DFT results

Calculations on interstitial oxygen (O) at the coincident interface between Ru(0001) and tetragonal MoSi<sub>2</sub>(110) (lowest-energy site, 1 solute per 1.24 nm², 7:19 coincidence of surface cells, 4.2° rotation, Ru strained 1.6% and 1.3%) with DFT (r2SCAN) (remark: an idealized interface, with no sites tried inside the Ru) yield a nearest Si neighbour distance from the O solute of 1.75 angstrom and an atoms-in-molecules (AIM) charge of the O solute atom of -1.63 e.